Calculated properties

Task: estimate the EAM (force field) result for Ni$_5$PtCu$_{10}$ in Cmmm, #65 (remark: without LO-TO splitting).
Answer: highest zone-center phonon frequency 296 cm⁻¹

Q: What does PET-OMAD-S (machine-learned potential) give for La$_3$RuSi in Pm$\bar{3}$m, #221 (remark: without LO-TO splitting)?
A: The highest zone-center phonon frequency is 119 cm⁻¹.

Q: What does MACE-MPA-0 (machine-learned potential) give for TiNi$_4$In$_3$ in I4/mmm, #139 (remark: without LO-TO splitting)?
A: The highest zone-center phonon frequency is 209 cm⁻¹.

Task: estimate the rigid-ion Morse (force field) result for ordered ZnSn$_{0.5}$Si$_{0.5}$O$_3$ in R3, #146 (remark: without LO-TO splitting).
Answer: highest zone-center phonon frequency 860 cm⁻¹